{"formula": "tetragonal Mg14 Mn1 O16 V1", "sg": "P4/mmm", "xc": "r2SCAN+U", "rms displacement along one axis at 298 K (Mg) [Å]": 0.064, "rms displacement along one axis at 298 K (Mn) [Å]": 0.062, "rms displacement along one axis at 298 K (V) [Å]": 0.053, "rms displacement along one axis at 298 K (O) [Å]": 0.064}
{"formula": "TbBi2O4Br", "sg": "P4/mmm", "xc": "r2SCAN", "rms displacement along one axis at 298 K (Tb) [Å]": 0.076, "rms displacement along one axis at 298 K (Bi) [Å]": 0.075, "rms displacement along one axis at 298 K (O) [Å]": 0.084, "rms displacement along one axis at 298 K (Br) [Å]": 0.122}
{"formula": "monoclinic Cs3 In1 O3", "sg": "P2₁/c", "xc": "r2SCAN+rVV10", "rms displacement along one axis at 298 K (Cs) [Å]": 0.142, "rms displacement along one axis at 298 K (In) [Å]": 0.111, "rms displacement along one axis at 298 K (O) [Å]": 0.152}
{"formula": "rhombohedral Ga1 Mn3 Se8 V1", "sg": "R3m", "xc": "r2SCAN", "rms displacement along one axis at 298 K (Mn) [Å]": 0.108, "rms displacement along one axis at 298 K (Ga) [Å]": 0.106, "rms displacement along one axis at 298 K (V) [Å]": 0.132, "rms displacement along one axis at 298 K (Se) [Å]": 0.112}